Formula  Space group  Method  Mean distance from the Ca site to its 6 nearest neighbours [Å]
monoclinic CaZn4O5  C2/m  HSE06 hybrid DFT  2.291
CaCdZnO3  P21/m  r2SCAN meta-GGA  2.341